HSE gives PbIn2O5 (space group Pnma) a theoretical minimum direct band gap of 1.56 eV.

HSE predicts that Cu2HgSiTe3Se (space group Cm) has a theoretical minimum direct band gap of 0.81 eV.

HSE gives Hg3SeF4 (space group Cc, #9) a theoretical minimum direct band gap of 2.81 eV.

HSE predicts that RbInTe2 (space group I4/mcm, #140) has a theoretical minimum direct band gap of 2.19 eV.